Calculated properties

Q: What does transition-state theory on r²SCAN+rVV10 (no better than guessing on published processes) give for the initial uptake of tricarbonyl(trimethylenemethane)ruthenium after the inhibitor butylamine (100 Pa; a full layer wherever it stays) on bare TiN(100) versus amorphous SiO₂ with 4.1 OH per nm² (precursor at 10 Pa) (remark: this method missed its lab check on sticking probabilities; first steps on ideal surfaces, not a film's selectivity; one patch of a glass that a learned potential made; the reference surface relaxed to a lower form; the slab has a lower form; this approach missed its lab check on selectivity; uptake on TiN(100) may be too low)?
A: The log10 of the uptake rate on TiN(100) over that on SiO2 (150 °C) is -39.0.